DFT results

| crystal | space group | case | theory | calculated minimum direct band gap [eV] |
|---|---|---|---|---|
| NaLiV2O6 | C2 | no spin | r2SCAN | 3.54 |